Formula, Space group, Theory, Result
SrLuAuTe3, Cmcm, HSE, computed smallest valence-to-conduction band separation at the same k-point 1.50 eV
monoclinic chromium zirconium tungsten oxide Cr2ZrWO8, "P2, no. 3", r²SCAN, net spin moment 0.00 μ_B/atom
orthorhombic barium calcium rhodium oxide BaCa2RhO5, "Immm, no. 71", r²SCAN, cell volume per atom 13.8 Å3/atom
monoclinic Mn2O7Se2, "C2, no. 5", r²SCAN+U+rVV10, density ρ 3.86 g/cm3
orthorhombic magnesium ruthenium germanide MgRuGe, "Pnma, no. 62", "a learned potential, on a structure that the potential relaxed and DFT didn't", "V_MLIP (MLIP-relaxed geometry, not DFT-relaxed) 16.17 Å3/atom; E_f (MLIP energy and geometry, not DFT-relaxed) -0.305 eV atom⁻¹; MLIP energy above competing phases (MLIP-relaxed structure, no DFT relaxation) 41 meV per atom"
hexagonal intermetallic SrLa2Zn3Sn3, "P-6m2, no. 187", r²SCAN, density ρ 6.25 g/cm3; signed distance to the hull of all other phases (positive above) 30 meV per atom; cohesion energy 3.34 eV atom⁻¹; density of states at the Fermi level 0.48 per eV per atom
KCu3O4, Cmmm, r²SCAN, density ρ 4.18 g/cm3; cohesion energy 3.89 eV atom⁻¹
tetragonal Cr2CsFS2, "P4/mmm, no. 123", r²SCAN+rVV10, heat of formation -1.38 eV atom⁻¹
GaI3, R-3, r²SCAN+D4, net spin moment 0.00 μ_B/atom
Sr2PO3F3, P1, HSE, computed smallest valence-to-conduction band separation at the same k-point 7.40 eV
tetragonal Ba3Br2O4Pd2, "I4/mmm, no. 139", HSE, heat of formation -1.86 eV atom⁻¹
InN, Pm-3m, r²SCAN, largest atom-resolved magnetic moment 0.17 Bohr magnetons; J_s 0.07 T; absolute DOS spin polarization at E_F 77 %; energy change from FM to the most stable non-FM ordering 7 meV per magnetic atom